Calculated properties

According to GGA-PBEsol, Au2MgScSi2 (11-20) (#187) (film thickness 4.2 Å) has an E_vac − E_F of 4.37 eV.

According to r²SCAN, AlRu4Ti5 (110) (#123) (film thickness 8.7 Å) has a surface energy γ of 2.44 J/m^2.

At the r²SCAN level, MnRu3V2 (101) (#123) (film thickness 5.7 Å) (remark: not the ground state) shows an E_vac − E_F of 4.09 eV.

At the HSE level, a neutral Sn-on-In antisite in MnIn2SnO6 (R-3) (30-atom cell) (remark: not the ground state) shows an average DOS within approximately ±0.4 eV of the Fermi level of 0.038 states/eV per atom, a spin polarization near E_F of -4.66 %, a total magnetization of the cell of 14.98 μB and a highest spin magnetic moment among all atomic sites of 4.449 μB.

At the r²SCAN level, the (11-20) surface of FeCo6Pd (P3m1) (5.0 Å film) shows an E_vac − E_F of 4.46 eV.

At the N12 level, Al4Co4Ir2NiPtTi4 (#121) shows an E_f of -0.76 eV/atom.

According to HSE, Ba2CaO6Te (110) (#225) (film thickness 8.9 Å) has a calculated band-gap energy of 3.65 eV.

At the r²SCAN level, the (110) surface of Mg2Cr2O7 (C2/m) (9.9 Å film) shows a calculated band-gap energy of 0.61 eV.

At the GGA-PBEsol level, the Pt_In defect in rock-salt AsIn (1 out of 16) (remark: doubtful) shows a substitutional energy of -0.76 eV.

According to LDA, a neutral Ca-on-Tl antisite in Ca3TlN (Pm-3m) (40-atom cell, from the pure elements) (remark: doubtful) has a formation energy of 1.72 eV.

At the B3LYP level, a neutral Mg-on-Se antisite (site 2 of 4) in Mg3Cd3Se4Te2 (P3m1) (48-atom cell) (remark: doubtful) shows a calculated largest energy gap near the Fermi level of 1.066 eV and a total magnetization of the cell of 0.000 μB.

At the GGA-PBEsol level, ScTi3 (P63/mmc) shows an average DOS within approximately ±0.4 eV of the Fermi level of 1.240 states/eV per atom.